Crystal; Space group; Case; Method; Density of states within about 0.4 eV of the Fermi energy [states/eV per atom]
Ca3Ni7Zn2; C2/m; Cu substituting for Zn, 1 in 6; PBEsol; 0.772